With r²SCAN+rVV10, we obtain for the Pd_n cluster (n = 2) on a clean wurtzite ZnO(10-10) slab (most stable structure located, not reacted with the substrate) (remark: this method missed its lab check; this method wrongly makes the bulk metal magnetic) a ΔE per atom relative to bulk metal of 1.87 eV. With HISS, we obtain for a Mg-on-Si substitution neighboring a B-on-C substitution in 4H-SiC (cubic-like C and Si lattice sites, q = -1: m_tot = 0 μ_B, q = -2: m_tot = 1 μ_B, metastable geometry used for q = -1) (remark: such values missed their lab check) an Eem for electron capture at q = -1 (vertical, if radiative) of 1.09 eV, a vertical photoionization energy for electron emission from charge state -2 of 2.07 eV, a vertical PL energy, valence band hole captured by the defect at q = -2 of 1.61 eV and a Franck-Condon photoionization energy for hole release from charge -1 of 2.59 eV. Calculations on a free-standing (101) nanofilm (thickness 2.88 nm) of Al3Ti (I4/mmm) (D0_22, 33-layer slab, both surfaces Al-terminated, cleavage plane 0.87 Å above the next Al plane, T = 300 K, transport along [1-1-1]) with PBEsol on rescaled r²SCAN geometries (remark: not checked against measurements) yield a width-normalized ballistic conductance of 15.4 G₀/nm, a Sharvin conductance per unit area of 0.415 ×10¹⁵ S/m², a specific ballistic conductance (G/A) divided by its bulk value of 0.807 and a conductivity relative to bulk at the same constant relaxation time of 0.662. With RPBE//r²SCAN+rVV10, we obtain for the etch step *GaCl2 + Cl2(g) → *GaCl2-Cl + Cl (on 1 As), where Cl is shared with Ga (Cl2 splitting its Cl-Cl bond; once the site has reacted with 2 Cl2) on unpassivated GaAs(110) surface (supercell cross-section 1.35 nm²) (remark: not checked against measurements; a barrierless path may exist; a higher saddle may lie on the way; a lower path may exist; the molecule first splits at other atoms; the saddle covers only a later part of the step; the saddle covers only part of the step) a reverse barrier height of 0.20 eV. With rev-vdW-DF2, we obtain for the reaction Sc(MeCp)* + H* → Sc* + MeCpH* on Sc/Si-terminated ScSi(010) (axes c < a < b) (MeCpH: 1-methylcyclopentadiene) (remark: this method puts whole depositions too far uphill) a reaction energy for separately adsorbed reactants and products of 1.76 eV. Calculations on the rupture of the Si–N linkage of Si(NH2)2(OH)–NHSiH3 (a molecular model of silicon nitride) on reaction with the F⁻ ion in water (4 additional explicit water molecules, 1 M etchant, associative mechanism) with LC-ωPBE-D3(BJ)/SMD//B3LYP-D4 (remark: this method missed its lab check; the change with temperature is unreliable; ωB97M-V's Si-N barriers are far below those from measured etch rates) yield a log10 of the Eyring rate constant per bond (s⁻¹) at 80 °C and 1 M etchant of 1.5. Calculations on an ordered monolayer of the phosphonic acid C4H11O3P (R-PO(OH)2 → RPO3H* + ½ H2, R = butyl) on clean rhodium (111) surface (molecular coverage 3.22 nm⁻², 1 per periodic cell) with optB88-vdW on rev-vdW-DF2 geometries (remark: this kind of calculation missed its lab check; such changes were mostly too negative; noisy by about 0.05 eV) yield a work function difference (coated minus uncoated) of -1.31 eV. Calculations on the oxygen-vacancy–sulfur complex near the interface of o-Hf0.5Zr0.5O2(100) grown on a-SiO2 (located 0.3 Å inside the orthorhombic Hf0.5Zr0.5O2 layer from interface 1) with TASK (remark: one site in one model; a metastable level in HSE06; the defect moves or rebonds away from this site; includes a wider rearrangement of the stack; its depth differs with its charge; the same calculation in HSE06 missed its lab check) yield a position of the +4/+3 level above the valence-band top of orthorhombic Hf0.5Zr0.5O2 of 3.00 eV. Calculations on the splitting of surface-bound SiHCl3 into adsorbed SiHCl2 and one chlorine adatom on the silicon-terminated (110) face of Mo3Si precovered with 5.9 iodine atoms per square nanometer (cell cross-section 1.35 nm^2) with RPBE//rev-vdW-DF2 (remark: the layer rearranges into a higher form than its reference, and a lower one may exist; only an estimate, as no saddle converged) yield a saddle-point energy with respect to the gaseous reactant of 3.45 eV. Calculations on a F-on-N substitution neighboring an Al-on-Ga substitution in wurtzite GaN (charge 0, atom: N with 1 Al at 1.85 Å and 3 Ga at 1.95 to 1.97 Å, 1.9 Å from the defect) with HSE06 ΔSCF on r²SCAN geometries (remark: such values missed their lab check) yield a N 1s binding energy shift with respect to the pristine bulk of 0.07 eV. With ωB97M-V//r²SCAN+rVV10, we obtain for the reaction Hf* + 4 F* + 3 H(Me2amd)(g) → Hf vacancy + HfF(Me2amd)3(g) + 3 HF(g) (Me2amd = N,N'-dimethylacetamidinate) at a top Hf atom (originally bonded to 6 F) on HfF4 in amorphous form (1.39 nm^2 surface supercell) (remark: r2SCAN+rVV10 missed its lab check on which materials etch; one site of one small amorphous model) an overall reaction energy, normalized per atom removed of 4.14 eV. Calculations on the band of the N-H stretch of weakly hydrogen-bonded NH bonded to Hf and two Si (one mode per cell) at the reacting site after the step N-H* + Hf(NMe2)4 → N-Hf(NMe2)3* + HNMe2 on amorphous Si3N4 at surface coverages of 4.3 nm⁻² for NH2 and 4.3 nm⁻² for NH (supercell cross-section 1.2 nm²) with DFT (PBEsol) (remark: such values missed their lab check in r2SCAN+rVV10; one small patch, and a learned potential made the glass; the product may have lower forms) yield a harmonic frequency of 3116 cm⁻¹. Calculations on the reaction Ru(EtCp)2 → Ru(EtCp)* + EtCp* (dissociative adsorption) on bare Ir(111) (1.02 nm² cell) with RPBE//r²SCAN+rVV10 (remark: r2SCAN+rVV10 missed its lab check on barriers; a higher saddle may lie on the way; crowded by its periodic images) yield a saddle-point energy relative to the separated reactants of 2.35 eV and a back-reaction barrier (largest minimum-to-saddle climb) of 2.20 eV. Calculations on ZnEt2 adsorbed on bare diamond(100), with symmetric dimers (2×1) (coverage 0.99 per nm², intact) with rev-vdW-DF2//r²SCAN+rVV10 (remark: the same calculation in r2SCAN+rVV10 missed its lab check; at best metastable, as a reacted form is lower in r2SCAN+rVV10) yield an adsorption energy E_ads (negative = exothermic) of -1.05 eV. Calculations on Ge on Al's site next to Zr on Al's site in wurtzite AlN (P63mc) (charge -1, spin 1/2, about Cs symmetry, nucleus: Ge with 3 N at 1.98 to 2.00 Å and 1 Zr at 2.60 Å, part of the defect, 2.6 Å from the atom with the most spin) with DD-PBE0 on HSE06 geometries (remark: the isotropic part lacks core polarization) yield an a_iso(⁷³Ge) of 68.2 MHz and a ⁷³Ge dipolar hyperfine constant T (A∥ = a_iso + 2T) of -3.95 MHz. With r²SCAN on HSE06 geometries, we obtain for a Cr-on-Hf substitution in HfZrO4 (Pc) (polar orthorhombic phase, Hf and Zr in alternate (001) planes, charge +1, spin 1/2, about C1 symmetry, nucleus: O with 1 Cr at 1.94 Å, 2 Zr at 2.17 to 2.30 Å and 1 Hf at 2.41 Å, 1.94 Å from the atom with the most spin) (remark: may be spin-contaminated; in a test radical the isotropic part was over 25% off the all-electron value) an isotropic ¹⁷O HFCC of 0.54 MHz and a ¹⁷O anisotropic HFCC A_aniso (A∥ = A_iso + 2A_aniso) of -5.89 MHz.